compound; system; theory; remark; defect transition level (0/-1) above EV of In₀.₅Ga₀.₅As [eV]
near-interface H interstitial at Al₂O₃ on In₀.₅Ga₀.₅As(110); 0.1 Å into the amorphous Al2O3 from interface 2, the lower (110) face of In0.5Ga0.5As against Al2O3, bonded to 1 As at charge +1, bonded to 1 As at charge -1; HISS; "one site in one model; one charge is only metastable; not converged with the cell's size; the same calculation in HSE06 missed its lab check"; -0.53